| Formula | System | Theory | Remark | Result |
|---|---|---|---|---|
| hexagonal GaN (P63mc) with F substituting for 6.25% of the N atoms (2.7×10²¹ cm⁻³) | periodic charge-neutral dopants, lattice of the undoped crystal from r2SCAN, site point group m, no spin-orbit coupling | r2SCAN meta-GGA | not checked against measurements; another form is close in energy, and other methods may prefer it | calculated mean height above the valence band edge of the impurity band in the forbidden gap 1.39 eV; calculated bottom of the impurity band in the band gap, measured from the valence band maximum 0.51 eV; calculated upper edge of the in-gap impurity band relative to the VBM 1.80 eV; fractional occupation of the impurity band in the band gap 100 %; dopant (F) contribution to the in-gap defect band 11 %; weight on the first coordination shell of F of the impurity band (IB) within the bandgap 45 % |
| Bi-substituted In₂O₃ (Ia-3, 1.56% of In atoms replaced, dopant density 4.8×10²⁰ cm⁻³) | periodic supercell, dopant charge state q = 0, site next to 6 O, undoped r2SCAN cell parameters, site point group -3, SOC not included | r2SCAN meta-GGA | not checked against measurements; another form is close in energy, and other methods may prefer it | calculated mean height above the valence band edge of the impurity band in the forbidden gap 0.96 eV; calculated bottom of the impurity band in the band gap, measured from the valence band maximum 0.84 eV; calculated upper edge of the in-gap impurity band relative to the VBM 0.98 eV; fractional occupation of the impurity band in the band gap 100 %; dopant (Bi) contribution to the in-gap defect band 24 %; weight on the first coordination shell of Bi of the impurity band (IB) within the bandgap 58 % |
| hexagonal ZnO (P63mc) in which As substitutes for 1.39% of the Zn (dopant concentration 5.9×10²⁰ cm⁻³) | periodic charge-neutral dopants, lattice of the undoped crystal from r2SCAN, site point group m, no spin-orbit coupling | LAK on r2SCAN geometries | not checked against measurements; another form is close in energy, and other methods may prefer it | calculated mean height above the valence band edge of the impurity band in the forbidden gap 0.38 eV; calculated bottom of the impurity band in the band gap, measured from the valence band maximum 0.29 eV; calculated upper edge of the in-gap impurity band relative to the VBM 0.40 eV; fractional occupation of the impurity band in the band gap 100 %; dopant (As) contribution to the in-gap defect band 13 %; weight on the first coordination shell of As of the impurity band (IB) within the bandgap 62 % |
| BP (F-43m) with Mg on 6.25% of the B sites (2.7×10²¹ cm⁻³) | periodic array of neutral dopants, at the undoped r2SCAN lattice, no spin-orbit coupling | LAK on r2SCAN geometries | not checked against measurements; its carriers are neither clearly free nor bound; the valence band edge is ill-defined | calculated mean height above the valence band edge of the impurity band in the forbidden gap 0.08 eV; calculated bottom of the impurity band in the band gap, measured from the valence band maximum -0.41 eV; calculated upper edge of the in-gap impurity band relative to the VBM 0.57 eV; fractional occupation of the impurity band in the band gap 59 %; dopant (Mg) contribution to the in-gap defect band 4 %; weight on the first coordination shell of Mg of the impurity band (IB) within the bandgap 37 % |